NH2/NH-terminated a-Si3N4 (4.3 NH2 nm⁻², 4.3 NH nm⁻²), surface N atom (bonded to H and Si, and to C of the adsorbate; 0.4 Å below the adsorbate-free surface's top heavy atom) beside reacted MeCHO (inserted into a surface Si-N bond), areal coverage of 0.86 per square nanometer | PBEsol ΔSCF on r2SCAN+rVV10 geometries (remark: its lab check passed, but had no case like this; one small patch, and a learned potential made the glass; the surface is metastable, as it has a lower form; other products may be lower) | N 1s binding energy (referenced to the vacuum level of the adsorbate-free surface, calibrated to one measured line): 402.19 eV | N 1s CLS relative to the substrate component: 1.03 eV